{"formula": "gas-phase dissociative ionization e⁻ + BCl2(iPr-amd) → BCl(iPr-amd)⁺ + Cl + 2 e⁻", "case": "iPr-amd: N,N'-diisopropylacetamidinato", "xc": "PBE0-D3(BJ)//ωB97X-D3(BJ)", "remark": "not checked against measurements", "Eth (thermochemical, 0 K) [eV]": 9.68}